Crystal & Space group & Method & Remark & Harmonic average of the effective mass of holes over crystal directions [m_0] & measured \\
\hline
C1 Si1 & P3m1 & revPBE & - & 0.566 & C1 Si1 (phase not stated): hole mass = 1 m_e \\
H1 I1 Se2 Y2 & Pmm2 & DFT-PBE & doubtful: the gap is so narrow that the bands may be inverted & 1.209 & - \\